| Compound | Space group | Method | Average volume per atom [Å^3/atom] |
|---|---|---|---|
| HfTeSe4 | P2/m | rVV10 | 27.5 |